Computed values

LDA run on Cu3CoMg2O6 in Pm, no. 6, spins parallel (remark: doubtful) finished: mean atomic volume = 9 Å³ per atom